DFT results

DFT (LDA) run on triclinic C17H15NO4 [No. 1] (remark: doubtful: it includes the strain energy of another functional's geometry) finished: ΔEf = -0.18 eV/atom
hybrid DFT (HSE06) run on CaB2GeO6 [R-3] finished: ΔEf = -2.52 eV/atom
LAK run on orthorhombic WSiO4 [No. 47], Pmm2 chemical order, 50% hetero-pairs (remark: doubtful: it includes the strain energy of another functional's geometry) finished: ΔEf = -2.29 eV/atom
LAK run on monoclinic ZrW2NbC4 [No. 12] (remark: doubtful: it includes the strain energy of another functional's geometry) finished: ΔEf = -0.31 eV/atom
DFT-PBEsol run on monoclinic LiAuBi2Se4 [No. 10] finished: ΔEf = -0.42 eV/atom
rev-vdW-DF2 run on tetragonal KMnAs [No. 129] (remark: not the ground state) finished: ΔEf = -0.28 eV/atom
SevenNet-0 (machine-learned potential) run on inverse Heusler Mn2CoAl finished: ΔEf = -0.24 eV/atom
DFT (r2SCAN) run on tetragonal Pb4SSe2Te [No. 119] finished: ΔEf = -0.60 eV/atom
PET-MAD-S 1.6 (machine-learned potential) run on cubic PdSi2 [No. 225] finished: ΔEf = -0.14 eV/atom
DFT (LDA) run on orthorhombic In7GaP2As6 [No. 25] (remark: doubtful: it includes the strain energy of another functional's geometry) finished: ΔEf = -0.21 eV/atom
DFT (r2SCAN) run on orthorhombic CdHg3MgSe5 [No. 20] finished: ΔEf = -0.58 eV/atom
DFT-PBEsol run on orthorhombic CoNi3Se2S2 [No. 35] finished: ΔEf = -0.36 eV/atom
MS0 run on trigonal Ta2VS6 [No. 162] (remark: doubtful: it includes the strain energy of another functional's geometry) finished: ΔEf = -1.00 eV/atom
DFT (r2SCAN) run on orthorhombic CoNi3Ge2Si2 [No. 38] finished: ΔEf = -0.24 eV/atom
DFT (r2SCAN) run on CdTa2O6 [C2/m] finished: ΔEf = -2.74 eV/atom
DFT-PBEsol run on Ag12Sn2BiPb [I4/mmm] finished: ΔEf = 0.02 eV/atom
DFT (r2SCAN) run on tetragonal Mg2Pt9Ir [No. 123] finished: ΔEf = -0.39 eV/atom
GAM run on tetragonal Ti3Pt4 [No. 139] finished: ΔEf = -0.62 eV/atom
rVV10 run on Sc2BiSbS6 [Cm] finished: ΔEf = -1.21 eV/atom
DFT (LDA) run on trigonal Hf2SnS4Se2 [No. 156] finished: ΔEf = -1.21 eV/atom
rev-vdW-DF2 run on orthorhombic AlGaS2Se [No. 36] finished: ΔEf = -0.91 eV/atom
DFT (LDA) run on SrHfS3 [I4/mcm] finished: ΔEf = -1.94 eV/atom
PET-OMat-S (machine-learned potential) run on triclinic Ag3Te6BrCl2 [No. 1] finished: ΔEf = -0.25 eV/atom
SevenNet-0 (machine-learned potential) run on rhombohedral CaMgAg3AuIn2 [No. 160], R3m chemical order, 17% hetero-pairs finished: ΔEf = -0.30 eV/atom
HSE06+D3(BJ) run on monoclinic HfZrTaTe6 [No. 8] finished: ΔEf = -0.80 eV/atom
rVV10 run on monoclinic HfMoSe3Te [No. 6] finished: ΔEf = -0.65 eV/atom
rev-vdW-DF2 run on monoclinic TaPtSe4 [No. 15] finished: ΔEf = -0.46 eV/atom
DFT-PBEsol run on CsCl-type TiIr finished: ΔEf = -0.76 eV/atom
DFT-PBEsol run on Cs4KCuO2Se [P4/mmm] finished: ΔEf = -1.07 eV/atom
SOGGA run on orthorhombic SrLi2Pt [No. 63] finished: ΔEf = -0.35 eV/atom
DFT-PBEsol run on monoclinic ScInTa2O8 [No. 3] finished: ΔEf = -2.86 eV/atom
hybrid DFT (HSE06) run on rhombohedral Hf2Mg2C [No. 166] finished: ΔEf = -0.40 eV/atom